Computed values

the reaction RuCl2(CO)3* → RuCl(CO)3* + Cl* on Ru(0001) | harmonic transition-state theory on optB88-vdW//rev-vdW-DF2 (remark: the same calculation in rev-vdW-DF2 missed its lab check on barriers; it probably has a faster way to split; further bonds break past the saddle) | log10 of the forward rate constant in s⁻¹ (200 °C): 12.0 | log10 of the forward rate constant in s⁻¹ (300 °C): 12.0 | log10 of the forward rate constant in s⁻¹ (400 °C): 12.1 | log10 of the backward rate constant in s⁻¹ (300 °C, per site at unit coverages): 6.5 | log10 of the reaction probability per collision from the gas (300 °C): 0.0
CH3CH2I* → CH3CHI* + H* on Rh(111) | harmonic transition-state theory on rev-vdW-DF2 (remark: this method missed its lab check on barriers; only an estimate, as no saddle converged; further bonds break past the saddle) | log10 of the forward rate constant in s⁻¹ (200 °C): -0.7 | log10 of the forward rate constant in s⁻¹ (300 °C): 1.7 | log10 of the forward rate constant in s⁻¹ (400 °C): 3.5 | log10 of the reaction probability per collision from the gas (300 °C): -3.1
Al(CH3)Br* → Al(CH3)* + Br* on Mo(110) | harmonic transition-state theory on RPBE//rev-vdW-DF2 (remark: a bond is so stretched that an adsorbate may be little more than its pieces) | log10 of the forward rate constant in s⁻¹ (200 °C): 12.3 | log10 of the forward rate constant in s⁻¹ (300 °C): 12.3 | log10 of the forward rate constant in s⁻¹ (400 °C): 12.3